Computed values

RbMnH$_3$ (rubidium manganese hydride) (Pm-3m); DFT (PBEsol); incompressibility: 45 GPa
rock-salt NbC (Fm-3m); r²SCAN+SOC; incompressibility: 313 GPa; vs measured: bulk modulus = 300 GPa (ultrasonic)
Ni; DFT (PBE); incompressibility: 196 GPa; vs measured: bulk modulus = 176 GPa (fcc, commercial purity)
Nb$_3$V$_2$N$_5$ (niobium vanadium nitride) (C2/m); PET-OMat-S (machine-learned potential) (remark: not the ground state); incompressibility: 267 GPa
intermetallic Co$_2$NiCu (P-6m2); MACE-MPA-0 (machine-learned potential); incompressibility: 188 GPa
Ba$_2$TiPbO$_6$ (barium titanium lead oxide) (Fm-3m); DFT (PBEsol); incompressibility: 147 GPa
Co2PtNi (R3m); EAM (force field); incompressibility: 184 GPa
SnSi$_5$C$_6$ (R3); MACE-MPA-0 (machine-learned potential); incompressibility: 191 GPa
ZnSnN2 (P21/c); SevenNet-l3i5 (machine-learned potential); incompressibility: 122 GPa
InGa5P6 (Cm); DFT (PBE); incompressibility: 73 GPa
CaTe$_2$ (calcium telluride) (Pa-3); PET-OMat-S+D3(BJ) (machine-learned potential); incompressibility: 34 GPa
rutile HfO2 (P42/mnm); r2SCAN meta-GGA; incompressibility: 227 GPa; vs measured: HfO2 (PbCl2 type, Pnma): bulk modulus = 340 GPa
HfP (hafnium phosphide) (Fm-3m); DFT (PBE); incompressibility: 147 GPa
β-SrBr2 (Fm-3m); DFT (PBEsol); incompressibility: 32 GPa
cubic diamond (C); DFT (PBE); incompressibility: 426 GPa; vs measured: bulk modulus = 446 GPa (diamond)
InGa7Se4S4 (Cm); PET-OMAD-S+D3(BJ) (machine-learned potential); incompressibility: 39 GPa
HfTiSi$_2$O$_8$ (I-4m2); MACE-MPA-0 (machine-learned potential); incompressibility: 212 GPa
KLaSn2O6 (Fm-3m); MACE-MPA-0 (machine-learned potential); incompressibility: 144 GPa
Ta$_2$WVP$_4$ (tantalum tungsten vanadium phosphide) (P3m1); SevenNet-l3i5 (machine-learned potential); incompressibility: 215 GPa
In$_5$GaN$_6$ (indium gallium nitride) (P31m); r2SCAN meta-GGA; incompressibility: 148 GPa
YCoGe5 (P4/mmm); PET-OMat-S (machine-learned potential); incompressibility: 82 GPa
intermetallic LaMn$_2$Co$_3$ (P6/mmm); MACE-MPA-0 (machine-learned potential); incompressibility: 110 GPa
ordered W$_{0.5}$Mo$_{0.5}$S$_2$ (P-6m2); rVV10; incompressibility: 59 GPa
LuPdGe (P63mc); PET-MAD-S 1.6 (machine-learned potential); incompressibility: 106 GPa
Ca3SnS (Pm-3m); PET-OMAD-S (machine-learned potential); incompressibility: 42 GPa
TiCrN (titanium chromium nitride) (P3m1); DFT (PBEsol); incompressibility: 230 GPa
ordered In$_{0.5}$Ga$_{0.5}$N (Cm); PET-OMAD-S (machine-learned potential); incompressibility: 151 GPa
ordered CdTe$_{0.25}$Se$_{0.75}$ (P-43m), using the Hg$_4$TeSe$_3$ cell parameters; DFT (PBEsol); incompressibility: 44 GPa
BaZrPCl (R3m); PET-OMat-S (machine-learned potential); incompressibility: 43 GPa
NaLiSc$_2$Te$_4$ (sodium lithium scandium telluride) (P4/mmm); PET-OMAD-S (machine-learned potential); incompressibility: 50 GPa
BiSbSe$_3$ (C2/m); PBE+D3(BJ); incompressibility: 40 GPa
ZnHgSeTe (P3m1); r2SCAN meta-GGA; incompressibility: 47 GPa